Calculated properties

r2SCAN predicts that Pd2Pt3Al2 (space group C2/m) has a theoretical energy band gap of 0.00 eV.
r2SCAN predicts that Sc4Pd3Sn (space group R-3m) has an average QTAIM atomic volume of Sc of 11.4 Å^3, an average QTAIM atomic volume of Pd of 26.1 Å^3 and an average QTAIM atomic volume of Sn of 28.3 Å^3.
r2SCAN gives the barium palladium uranium oxide Ba2PdUO6 (space group C2/m, #12) a number of 5f electrons per uranium atom in filled states of 2.5, an occupied U 5f band center relative to the valence band maximum of -2.69 eV, a number of 2p electrons per oxygen atom in filled states of 4.8 and an occupied O 2p band center relative to the valence band maximum of -3.04 eV.
r2SCAN predicts that intermetallic ScPt5 (space group C2/m, #12) has a perceptual lightness L* of 81, an a* of 0.00, a CIELAB b* (+ yellow, − blue) of 0.00 and a colour coordinate C* (CIELAB) of 1.
r2SCAN gives the zirconium vanadium boride ZrV2B2 (space group I4/mmm, #139) an intensity reflection coefficient at 450 nm of 53 %, an intensity reflection coefficient at 550 nm of 54 %, an intensity reflection coefficient at 633 nm of 50 % and an intensity reflection coefficient at 650 nm of 50 %.
r2SCAN predicts that intermetallic Ca3MgIn (space group Cmcm, #63) has a volume-normalised absorption cross-section of a small spherical particle in water over 400–700 nm of 33 μm²/μm³ and a volume-normalised absorption cross-section of a small spherical particle in water over 700–1350 nm of 5.1 μm²/μm³.
r2SCAN+rVV10 predicts that the gold indium selenide AuInSe2 (space group P-1, #2) has an effective hole mass at 22 degrees from the direction perpendicular to the a–c plane of 0.56 m_e, a hole mass 14° off the a-axis of 1.1 m_e and a hole eff. mass (20° from [111]) of 3.0 m_e.
r2SCAN + SOC predicts that Li4K2AsP (space group Pmm2, #25) has a spin-splitting energy ΔE (VB) of 0.00 meV and a SOC-induced conduction-band spin splitting of 0.00 meV.
r2SCAN+U shifted to the HSE06 gap gives the lithium zinc iron oxide Li4ZnFeO6 (space group C2, #5) an index of refraction at 589 nm along a principal axis tilted 15° from b of 2.03, a refractive index for 589 nm light polarised at an angle of 40° to the a-axis of 2.59 and a principal refractive index at 589 nm (axis inclined 24° to c) of 2.53.
r2SCAN predicts that the zirconium chromium phosphide ZrCrP (space group I4/mmm, #139) has a real permittivity ε′ at 633 nm of 4.7 and an imaginary permittivity ε″ at 633 nm of 26.
r2SCAN+rVV10 predicts that C9H13Cl3N2O (space group P-1) has a volume of 10.9 Å³/atom.
r2SCAN predicts that intermetallic Ba2Ag4Sn3Bi (space group P-4m2, #115) (remark: metallic, and in good metals electrons carry most of the heat) has a K/G of 3.21, a P-wave velocity VP of 3.13 km/s, a speed of sound (transverse waves) of 1.47 km/s, an average sound velocity of 1.65 km/s, a Debye temperature TD of 163 K and a κL,min of 0.37 W/mK.